First-principles data

hybrid DFT (HSE06) run on H interstitial in amorphous Sn-Zn-O (Sn:Zn = 1:1), averaged across sites (remark: a learned potential made the glass; not checked against measurements; some of its traps are shallow in r2SCAN, and may ionise in a larger cell) finished: reaction energy ΔE for converting the hydride to OH beside two trapped electrons in the -1 charge state = -0.79 eV
ωB97X-D3(BJ) run on gaseous Hf(GeH2F)F3 finished: net dipole moment = 2.88 D
r2SCAN+rVV10 run on BaTiO3 (perovskite, 8 f.u. cell, 6 Y in place of Ba, 6 Al in place of Ti), one SQS realization, σ = 0, space group Cc (remark: not checked against measurements) finished: mean Ti–X distance (X = bonded atom) = 1.943 angstrom, minimum Ti bond distance d_min = 1.912 angstrom, effective coordination number (ECoN) of Ti = 6, max. Ti displacement from ideal site = 0.05 angstrom, max. O displacement from ideal site = 0.51 angstrom
DFT (r2SCAN) run on WC (tungsten carbide) (space group P-6m2, hexagonal), WC-type, at a hydrostatic pressure of 8 GPa finished: unit cell dimension a = 2.892 angstrom, cell length c = 2.821 angstrom [measured: WC (hP2, P-6m2) at ambient pressure: a = 2.91 Å]